Calculated properties

| Compound | Symmetry | System | Functional | Result |
|---|---|---|---|---|
| Zr2S3 (zirconium sulfide) | C2/m | neutral vacancy on the sulfur sublattice (V_S) (site 2 of 2), cell size N_atoms = 30 | r2SCAN | avg. 1NN radial relaxation around the defect (+ outward, − inward) 0.111 Å; maximum host-atom displacement 0.186 Å |
| In7As4Sb3 | R3 | - | optB88-vdW | calculated energy of the lowest unoccupied state relative to the highest occupied state 0.000 eV |